[rev-vdW-DF2] elementary step SiHN(C(CH3)(NCH3))(CH3)* → SiH* + Me-amd* on CoSi2(110) with mixed Co/Si termination, Me-amd: N,N'-dimethylacetamidinate (remark: the barrier may be too low, as DFT didn't follow the whole path; an earlier saddle may be higher): breaking N-Si bond distance at the TS = 2.31 angstrom, magnitude of the TS imaginary frequency with the slab atoms held fixed = 41 cm⁻¹, Bader charge on the adsorbate in the transition state (net) = -0.42 e, ZPE correction to Ea,fwd = -0.01 eV